DFT results

[r²SCAN] Mo, Mo diffusion via vacancies, path: a nearest-neighbour hop (remark: the same calculation in PBEsol missed its lab check): ΔP_min, lowest principal value of the transition-state elastic dipole tensor less the orientational average of the ground-state one (P > 0 for expansion) = -4.1 eV, intermediate principal value of the saddle-point elastic dipole tensor relative to the orientation-averaged ground state (positive = expansive) = 2.5 eV, maximum eigenvalue of the elastic dipole difference P_saddle − ⟨P_gs⟩, with ⟨ ⟩ the average over orientations (positive = expansive) = 2.5 eV